solid C3H9B3Cl9N3Si3 (SMILES Cl[Si](Cl)(Cl)CB1NB(C[Si](Cl)(Cl)Cl)NB(C[Si](Cl)(Cl)Cl)N1), molecular crystal in the R3c structure, primitive cell of 2 formula units
functional: rev-vdW-DF2
shortest intermolecular Cl···Cl distance: 3.59 angstrom